Simulation summary

Within PBEsol (partly with r2SCAN force constants) + T-matrix and Boltzmann transport, hydrogen at the carbon position (HC) in 3C-carborundum (charge +1, H relaxed off the site, like an interstitial beside a vacancy, no free-carrier scattering, 1e20 defects/cm³) (remark: the same calculation in r2SCAN missed its lab check on dopants that give free carriers; the defect's scattering is probably a little low; may not be converged in the phonon mesh; from a small supercell, whose images affect the defect strongly) is found to have a decrease in the lattice contribution to the thermal conductivity at 300 K of 65 % and a defect contribution to the thermal resistivity at 300 K of 3.8 m K/kW.